Formula, Symmetry, Functional, Result
BaSrLaBiO6, Cm, GGA-PBEsol, volume 16 Å3/atom
PbHg4Se2Te3, "C2/m, monoclinic", r²SCAN, "near-Fermi-level density of states (DOS, window half-width ≈ 0.2 eV) 0.332 states/eV per atom"
Ni2CuSe6, C2/m, GGA-PBEsol, "near-Fermi-level density of states (DOS, window half-width ≈ 0.2 eV) 0.542 states/eV per atom; Hill shear modulus 23.50 GPa; modulus of elasticity (Hill average) 63.46 GPa; νH 0.350; polycrystalline P-wave velocity 3.833 km/s; transverse acoustic velocity vT in polycrystalline form 1.839 km/s"
Zn4SnS5, "R-3m, rhombohedral", r²SCAN, ρ 5.081 g cm⁻³; ⟨dNN⟩ 2.574 Å; cell parameter a 3.666 Å; c-axis lattice parameter 45.53 Å; Zn-site bond length averaged over the 6 nearest neighbours 2.555 Å
InAl3N4, "Pm, monoclinic", MACE-MPA-0+D3(BJ) (machine-learned potential), volume 12 Å3/atom
Mn3AlB4, Pmmm, MS1, net magnetization 0.3 μB per atom
MgSn3N, "Pm-3m, cubic", HSE, "near-Fermi-level density of states (DOS, window half-width ≈ 0.2 eV) 0.663 states/eV per atom"
Ca3Y2MoO9, P-3m1, HSE, volume 15 Å3/atom